First-principles data

Within DFT (r2SCAN), an O atom (bonded to 1 In, 1 Ga and 1 Zn; 3.54 Å from the defect) at an O vacancy (charge 0; the missing O was bonded to 2 Ga and 1 Zn; nearest metals Ga at 1.4 Å, Ga at 1.5 Å, Zn at 2.8 Å, In at 2.9 Å and In at 3.4 Å) in amorphous InGaZnO₄ (a-InGaZnO₄) (remark: not checked against measurements; a learned potential made the glass; includes a lasting rearrangement of the glass; with the core hole its sign may differ) is found to have an initial-state O 1s binding energy relative to the average for oxygen in the defect-free film of 0.07 eV and a defect-induced initial-state shift in the O 1s binding energy of the same atom of -0.32 eV.